With PBEsol on rescaled r²SCAN geometries, we obtain for an added bromine atom in amorphous TaN (in one cell, at the most stable site, with nearby atoms Ta 2.55, N 2.81, N 2.84, N 2.86, Ta 2.86, Ta 2.92, Ta 3.00, Ta 3.06, Ta 3.14 Å away, without zero-point energy) (remark: not checked against measurements; a learned potential made the glass) an E_sol (most stable site, per atom, vs. Br2 gas) of -0.35 eV.
With PBEsol on r²SCAN geometries, we obtain for vacancy-assisted magnesium migration in Ta2AlC (space group P63/mmc) (on the Al sublattice, in a pair with one Al vacancy) (remark: not checked against measurements; activation energies built on it missed their lab check) a migration barrier within the (001) plane of 0.82 eV and a maximum saddle-point energy of the dopant-moving jumps, with the lowest dopant–vacancy pair as zero of 0.82 eV.